First-principles data

ZrTa2AlC2 (space group P63/mmc), Nb atom occupying a Zr lattice site (Nb(Zr)), 1-in-8 replacement by GGA-PBEsol → electronic density of states near the Fermi level (within about 0.4 eV) 0.289 states/eV per atom
FrCrSe2, (11-20) slab, ca. 8 Å thick, in the ordered crystal's own setting by GGA-PBEsol (remark: doubtful: the gap is so narrow that the bands may be crossed or inverted) → computed Eg 0.06 eV
Ce6Ge3Br4Cl2 (space group C2/m) by rev-vdW-DF2 (remark: doubtful: the average over energy may be far from the value at the Fermi level itself, and can even change the other way) → electronic density of states near the Fermi level (within about 0.4 eV) 2.901 states/eV per atom
ZrPtCuAl (space group F-43m), (110) surface, 4.5 Å film by r²SCAN (remark: doubtful) → workfunction 4.04 eV
TiMoSe4 (space group Cm), 2D sheet, 3-layer stack by r2SCAN+D3(BJ)-ATM → computed Eg 0.00 eV
Sb4Se3Te3 (space group Immm), (010) surface, 12.1 Å film by HISS → electronic density of states near the Fermi level (within about 0.2 eV) 0.361 states/eV per atom
Ir3Co5Ni2 (space group P3m1), Au atom occupying an Ir lattice site (Au(Ir)) (next to 9 Ir and 3 Ni), 11.1% Au-doped by GGA-PBEsol → cell length a 2.601 angstrom, unit cell dimension c 20.35 angstrom, mean dopant–neighbour distance over the 12 closest atoms 2.681 angstrom, relative change in volume per atom 0.783 %
Ca2MgS3 (space group P-3m1) by GGA-PBEsol (remark: without LO-TO splitting) → highest phonon wavenumber at q = 0 (without LO–TO splitting) 342 1/cm
LaYRuCu (space group F-43m) by HSEsol+SOC → electronic density of states near the Fermi level (within about 0.2 eV) 0.540 states/eV per atom, average electron speed at the Fermi level 5.562 10⁵ m/s
InAl4P2As3 (space group Imm2), (100) surface, 4.0 Å film by MS2 (remark: doubtful: it includes the strain energy of another functional's geometry) → surface energy σ 0.70 J/m^2
CaMgScIn (space group F-43m) by HISS → electronic density of states near the Fermi level (within about 0.4 eV) 0.452 states/eV per atom
CaAu3Zn3, (0001) film, about 10 Å thick (on the ordered crystal's own axes), with Ba for the outermost Ca by LDA → electronic density of states near the Fermi level (within about 0.2 eV) 0.363 states/eV per atom
ZrSnS4 (space group Imma), (110) slab, 7.7 Å thick by GGA-PBEsol → ionisation energy 6.19 eV
BeCu2I4 (space group I-42m) by HSE → computed maximum gap around the Fermi energy 3.719 eV, computed occupied-unoccupied gap 3.719 eV
Sr4Ca4La8In15Sn (space group R3m) by r2SCAN+SOC → electronic density of states near the Fermi level (within about 0.4 eV) 0.607 states/eV per atom
TaMoS2Se2, P atom occupying a S lattice site (P(S)) (next to 2 Mo and 1 Ta) in a sheet, 1-in-12 replacement by HSE → electronic density of states near the Fermi level (within about 0.4 eV) 0.277 states/eV per atom
MgRh2Zn2, (100) slab, ca. 14 Å thick, in the ordered crystal's own setting by HSE → electronic density of states near the Fermi level (within about 0.2 eV) 0.280 states/eV per atom
VPtS2Se2 (space group C2/m), 2D sheet, 1L nanosheet by rVV10 → workfunction 5.56 eV
tricopper germanide (space group I4/mmm), (100) slab, 11.0 Å thick by HISS → workfunction 4.70 eV [measured: Cu3Ge (ε1, orthorhombic, Pmmn): work function = 4.47 eV (film, epitaxial on c-plane sapphire, average, calibrated against HOPG, KPFM)]
In5AlAs4Sb2 (space group P1), Sn substituting for Sb (next to 1 Al and 3 In), 1 in 4 by PET-OMat-S (machine-learned potential) → energy of substitution 0.74 eV
PtCuAg4 (space group C2/m) by PET-OMAD-S (machine-learned potential) → volume per atom 15.5 Å³ per atom
Al6PAs5 (space group C222), Te substituting for As (site 1 of 3), 1 in 10 by HSE → computed maximum gap around the Fermi energy 1.786 eV, computed occupied-unoccupied gap 0.000 eV
indium monobismuthide (space group P4/nmm), Hf atom occupying an In lattice site (Hf(In)), 1-in-16 replacement by HSE (remark: doubtful) → energy of substitution 0.40 eV
TiIrGe (space group Pnma), (001) slab, 11.0 Å thick by HSE → workfunction 4.36 eV